DFT results

According to r2SCAN+rVV10, tetragonal ZnGeP₂(110) covered by tetragonal YSi₂(001), coincidence cell 2 has a shortest distance across of 2.20 Å and an interface dipole of -0.337 eV.

According to r2SCAN+rVV10, Fm-3m Ag(111) on Pc Ag2ZnSiS4(010) has a shortest distance across of 2.53 Å and an interface dipole of -0.553 eV.

At the r2SCAN+rVV10 level, rhombohedral CuAlO₂(011̄2) covered by tetragonal MoSi₂(001) shows a shortest distance across of 1.72 Å and an interface dipole of 0.464 eV.

According to r2SCAN+rVV10, apatite Ca₅P₃O₁₂F(0001) covered by L12 ScRh₃(111) has a shortest distance across of 2.12 Å and an interface dipole of 1.42 eV.

At the r2SCAN+rVV10 level, tetragonal PbTiO₃(100) covered by α-Ta(110) shows a shortest distance across of 2.03 Å and an interface dipole of 1.54 eV.

At the r2SCAN+rVV10 level, InSe(0001) (P6̄m2) covered by monoclinic CuAl(001) shows a shortest distance across of 2.44 Å and an interface dipole of 0.105 eV.

According to r2SCAN+rVV10, monoclinic ScAl₃N₄(010) [wurtzite (11-20)] covered by tetragonal ZrH₂(101) has a shortest distance across of 2.05 Å and an interface dipole of 0.687 eV.

At the r2SCAN+rVV10 level, perovskite GdScO₃(100) covered by D03 Fe₃Si(110) shows a shortest distance across of 2.05 Å and an interface dipole of 1.62 eV.